Crystal; System; Method; Remark; Result
m-hafnium(IV) oxide; B interstitial, net spin moment: 0 μB for charge +3, 1 μB for charge +2, metastable defect configuration for charge +3; r2SCAN; "one charge is never the lowest (negative U); the carrier changes its orbital on the way; the host also self-traps holes; such barriers missed their lab check, and real ones can be far lower"; classical barrier for hole capture at charge state +2 (configuration-coordinate diagram) 0.31 eV
elemental silicon; S-vacancy complex, total magnetic moment 0 μB for q = 0 and 1 μB for q = -1; HISS; "the spin is unsure; a lower electronic state was found; the carrier changes its orbital on the way; such barriers missed their lab check, and real ones can be far lower"; "ΔEb for electron capture, q = 0 (classical, from potential energy curves along the configuration coordinate) 0.00 eV; nonradiative electron capture barrier in the Marcus approximation, charge state 0 before capture 0.00 eV"